First-principles data

Q: What does r2SCAN+rVV10 give for monoclinic C6H8AgN3O2 (space group P2_1, monoclinic)?
A: The nearest-neighbour bond length d(N–H) is 1.02 Å, the nearest-neighbour bond length d(C–H) is 1.08 Å, the nearest-neighbour bond length d(C–O) is 1.25 Å, the nearest-neighbour bond length d(C–N) is 1.33 Å, the first-neighbor distance r(C–C) is 1.37 Å and the nearest-neighbour bond length d(Ag–N) is 2.09 Å.

Q: What does r²SCAN give for CsPtSn2 (space group Cmcm)?
A: The nearest-neighbour bond length d(Pt–Sn) is 2.73 Å and the nearest-neighbour bond length d(Cs–Sn) is 3.83 Å.

Q: What does r2SCAN+rVV10 give for tetragonal NH4InCl4 (space group I4_1/a, tetragonal)?
A: The nearest-neighbour bond length d(N–H) is 1.03 Å, the nearest-neighbour bond length d(H–Cl) is 2.31 Å and the nearest-neighbour bond length d(In–Cl) is 2.39 Å.

Task: estimate the r²SCAN result for tetragonal AgRh5Sc2B2 (space group P4/mbm, tetragonal).
Answer: nearest-neighbour bond length d(Rh–B) 2.16 Å, nearest-neighbour bond length d(Sc–B) 2.64 Å and nearest-neighbour bond length d(Rh–Ag) 2.69 Å

Q: What does r²SCAN give for BaCuGa2Si (space group Imm2)?
A: The nearest-neighbour bond length d(Cu–Si) is 2.54 Å, the nearest-neighbour bond length d(Ga–Si) is 2.56 Å, the first-neighbor distance r(Ga–Ga) is 2.58 Å and the nearest-neighbour bond length d(Ba–Ga) is 3.36 Å.

Task: estimate the r²SCAN result for hexagonal Pd3Ni3Mo (space group P6_3/m, hexagonal).
Answer: first-neighbor distance r(Ni–Ni) 2.54 Å, nearest-neighbour bond length d(Ni–Pd) 2.55 Å and nearest-neighbour bond length d(Mo–Pd) 2.57 Å

Q: What does r²SCAN give for monoclinic IrTi8Si2 (space group C2/m, monoclinic)?
A: The nearest-neighbour bond length d(Ti–Si) is 2.56 Å and the nearest-neighbour bond length d(Ti–Ir) is 2.58 Å.

Q: What does r²SCAN give for orthorhombic Pd2AcSr (space group Amm2, orthorhombic)?
A: The first-neighbor distance r(Pd–Pd) is 2.93 Å, the nearest-neighbour bond length d(Ac–Pd) is 3.17 Å and the nearest-neighbour bond length d(Sr–Pd) is 3.19 Å.

Q: What does r²SCAN give for orthorhombic Ga5Co6Fe (space group Cmmm, orthorhombic)?
A: The nearest-neighbour bond length d(Co–Ga) is 2.45 Å and the nearest-neighbour bond length d(Fe–Co) is 2.47 Å.

Q: What does r²SCAN give for monoclinic SnCuYSe3 (space group P2_1/m, monoclinic)?
A: The nearest-neighbour bond length d(Cu–Se) is 2.49 Å, the nearest-neighbour bond length d(Y–Se) is 2.82 Å and the nearest-neighbour bond length d(Sn–Se) is 3.08 Å.

Q: What does r²SCAN give for hexagonal GaMn6HfGe5 (space group P6mm, hexagonal)?
A: The nearest-neighbour bond length d(Mn–Ge) is 2.49 Å, the nearest-neighbour bond length d(Ga–Ge) is 2.59 Å and the nearest-neighbour bond length d(Hf–Ge) is 2.75 Å.

Task: estimate the r2SCAN+U+rVV10 result for monoclinic MnIBr (space group P2_1/c, monoclinic).
Answer: nearest-neighbour bond length d(Mn–Br) 2.70 Å and nearest-neighbour bond length d(Mn–I) 2.88 Å